compound; space group; case; method; remark; result
4H-SiC; No. 186; La-for-C substitution (LaC), 4H polytype, off-center La on the hexagonal C site, charge state -1, free-carrier scattering neglected, defect concentration 1×10²⁰ cm⁻³, directionally averaged; r²SCAN + T-matrix and Boltzmann transport; "this method missed its lab check on dopants that give free carriers; the defect's scattering is probably a little low"; "lattice thermal conductivity at 200 K 165 W/(m K); lattice thermal conductivity at 400 K 90.7 W/(m K); lattice thermal conductivity at 600 K 67.9 W/(m K)"
first intermediate in the aqueous cleavage of the Si-O bond of Si(OH)3-OSiH3 (a cluster model of SiO2) by water (helped by NH4⁺); -; "3 further explicit waters, etchant at 1 mol/L, associative path; at this point: adduct"; B3LYP-D4/C-PCM; -; Si-O distance (bond to the leaving group) 1.741 Å
SiN(CH3)2 adsorbed on the Si-terminated HfSi(210) surface (b < c < a); -; -; RPBE//rev-vdW-DF2; the same calculation in rev-vdW-DF2 missed its lab check; formation energy (against CH4(g), NH3(g), SiH4(g) and H2(g)) 2.01 eV
gaseous Nb(OEt)2; -; name: diethoxoniobium; ωB97X-D3(BJ); -; "Hirshfeld charge on the Nb atom 0.43 e; Hirshfeld charge on each ethoxo ligand -0.21 e; Hirshfeld spin population on the Nb atom 2.95; Hirshfeld spin population on each ethoxo ligand 0.03"
diamond cubic Si; Fd-3m; interstitial Nb, charge +1, spin 1, about C3v symmetry, nucleus: Nb with 10 Si at 2.44 to 2.81 Å, part of the defect and with the most spin; r²SCAN on HSE06 geometries; "transition-metal guests' couplings missed their lab check; sensitive to the k-mesh; the orbital term is left out, and may be large; in a test radical the isotropic part was over 25% off the all-electron value"; axial ⁹³Nb hyperfine coupling b (A∥ = a + 2b) -13.0 MHz
MoF6 adsorbed on Si-terminated tetragonal MoSi2(112) precovered with 9.7 F per nm²; -; 1.24 nm² cell; rev-vdW-DF2; "the surface itself rearranges; the layer rearranges into a higher form than its reference, and a lower one may exist; an adsorbed state may be short-lived; may include a further rebuilding of the surface"; "net Bader charge on the adsorbate -1.19 e; work function change on adsorption 0.22 eV; highest harmonic wavenumber of the adsorbate 708 cm-1"
interstitial nitrogen in an amorphous Al2O3 stack between TiN(001) electrodes, enriched by 5.2 O per nm²; -; d = 1.0 Å from the electrode's outermost plane, interface 1, 8.6×10¹³ cm^-2; HSE06; "one site in one model; includes another atom's leaving its site"; "number of Bader electrons that the electrode gains from the defect -1.38; Bader charge of the N atom -1.01 e"
a shorted capacitor of polar (Pca21) Hf0.5Zr0.5O2 (111) between Ru(0001) electrodes; -; 6 cation planes thick, ordered alloy, hcp Ru strained to fit the film, abrupt single-domain model, polarization counted from cubic fluorite, with 1 O removed for each outermost cation at its top interface, polarized away from the top interface, at the interface that the polarization points away from; r²SCAN+rVV10; not checked against measurements; "distance from the film's outermost cations to the electrode's first plane 2.38 Å; buckling of the electrode's first plane 0.19 Å; Bader charge of the nearer half of the electrode -5.24 e/nm²"
2H-WS2 (P63/mmc) with Ta on 12.5% of the W sites (2.3×10²¹ cm⁻³); -; bulk layered crystal, periodic array of neutral dopants, at the undoped r2SCAN+rVV10 lattice, no spin-orbit coupling; TASK on r²SCAN+rVV10 geometries; not checked against measurements; Fermi level below the valence band edge (undoped host with as many holes in jellium) 0.757 eV
the aqueous cleavage of the Ge-Si bond of Ge(SiH3)F2-SiH3 (a cluster model of SiGe) by HF2⁻; -; 3 further explicit waters, etchant at 1 mol/L, an alternative to the lowest path found, associative path; LC-ωPBE-D3(BJ)/SMD//B3LYP-D4; "this method missed its lab check; ωB97M-V's barriers for Ge and SiGe are far above those from measured etch rates"; Gibbs energy barrier at 25 °C (largest rise from the reactants or any minimum reached first) 162.1 kJ/mol
amorphous InGaZnO4 (a-InGaZnO4); -; O atom (neighbours Ga at 1.89 Å (which has 5 O), In at 2.07 Å (6 O), In at 2.28 Å (6 O), In at 2.52 Å (6 O)), quenched structure 1, no defects; r2SCAN; "not checked against measurements; a learned potential made the glass"; initial-state O 1s binding-energy shift (relative to its element's mean in the defect-free film) -0.37 eV
an isolated pair of neutral S and Fe atoms; -; lowest electronic state found, head-on collision, by centre-of-mass energy; scalar-relativistic CCSD(T); not checked against measurements; "distance of closest approach (at 1000 eV) 0.4679 Å; distance of closest approach (at 3000 eV) 0.3117 Å"
gas-phase reaction IrCp(CO)(NMe3) → IrCp(NMe3) + CO; -; -; a collision-limit estimate on CCSD(T)//PBE0-D3(BJ); "not checked against measurements; a species has a lower, rearranged form"; "log10 of an upper bound on the high-pressure rate constant in s⁻¹ (200 °C) -11.5; log10 of an upper bound on the high-pressure rate constant in s⁻¹ (300 °C) -6.2; log10 of an upper bound on the high-pressure rate constant in s⁻¹ (400 °C) -2.5"
reaction of adsorbed Si2H6 with adsorbed Cl to form adsorbed SiH3SiH2 and HCl on silicon-terminated RhSi(011) (MnP-type structure with b < a < c); -; -; RPBE//rev-vdW-DF2; "not checked against measurements; an adsorbate has partly split"; reaction energy (each species adsorbed separately) 0.24 eV
Ta; No. 229; stretched along [111] with all other stress components relaxed to a constant 4 GPa hydrostatic pressure, stress and strain in excess of their hydrostatic values; r2SCAN; -; "strain enthalpy (at 1% tensile strain) 1.1 meV/atom; strain enthalpy (at 2.5% tensile strain) 7.1 meV/atom; strain enthalpy (at 5% tensile strain) 27.6 meV/atom; strain enthalpy (at 7.5% tensile strain) 58.1 meV/atom; strain enthalpy (at 8.8% tensile strain) 74.8 meV/atom"
short-circuited W(110)/Hf0.5Zr0.5O2(001)/W(110) capacitor with a polar Pca2_1 film; -; 8 cation planes thick, ordered alloy, bcc W strained to fit the film, abrupt single-domain model, polarization counted from cubic fluorite, with 1 O removed for each outermost cation at its top interface; LDA on r²SCAN+rVV10 geometries; not checked against measurements; "difference between the polarities in the two interfaces' mean electron barrier (polarized up minus down) -0.67 eV; energy difference between the polarities (polarized up minus down) 0.41 J/m²"